First-principles data

IrRhPt10 (space group I4/mmm), at 3 GPa / HSE06 / cell volume per atom 14.7 Å³ per atom
Sc-Zn-Pd compound Sc2ZnPd (space group Fm-3m) / PET-MAD-S 1.6 (machine-learned potential) / cell volume per atom 18.1 Å³ per atom
calcium zinc selenide Ca2Zn3Se5 (space group R3m) / LDA / cell volume per atom 26.2 Å³ per atom
ordered Cs0.5Rb0.5Ga0.5In0.5O2 (space group P2/m) / r2SCAN+D3(BJ) / cell volume per atom 15.0 Å³ per atom
V-Ni compound V5Ni (space group P2/m), biaxial ε_∥ = +0.5%, (001) plane / BEEF-vdW / cell volume per atom 13.1 Å³ per atom
La-Mn-Ga compound LaMn2Ga2 (space group I4/mmm) / PBEsol (remark: not the ground state) / cell volume per atom 18.2 Å³ per atom
ZrNbCSi (space group P-3m1) / PBEsol / cell volume per atom 14.7 Å³ per atom
CdSnPAs (space group I212121), biaxial ε_∥ = -1%, (100) plane / PBEsol / cell volume per atom 26.2 Å³ per atom